Simulation summary

[HSE06] monoclinic HfO2, silicon–tungsten complex (Si_Hf–W_Hf), charge 0, spin 1, about C1 symmetry, nucleus: W with 7 O at 2.03 to 2.36 Å, part of the defect and with the most spin: spin density integrated over the atom's Voronoi cell = 1.530 electrons, PAW-sphere s spin population of the atom = 0.088 electrons, net p-electron spin within the atom's projector augmented-wave sphere = 0.005 electrons, d-orbital spin population in the atom's PAW sphere = 1.438 electrons, f-orbital spin population in the atom's PAW sphere = 0.001 electrons
[DD-PBE0 on HSE06 geometries] 4H-SiC, chlorine–titanium complex (Cl_C–Ti_Si), 4H polytype, charge +2, spin 1/2, on the quasi-cubic site of C and the quasi-cubic site of Si, about Cs symmetry, nucleus: Ti with 4 C at 1.96 to 2.34 Å, 1 Cl at 2.42 Å and 1 Si at 2.62 Å, part of the defect and with the most spin: spin density integrated over the atom's Voronoi cell = 0.702 electrons
[r2SCAN on HSE06 geometries] diamond cubic Si, bismuth–carbon complex (Bi_Si–C_Si), charge 0, spin 1/2, about C3v symmetry, nucleus: Si with 4 Si at 2.33 to 2.36 Å, 6.46 Å from the atom with the most spin, mean of 3 alike: spin density integrated over the atom's Voronoi cell = 0.013 electrons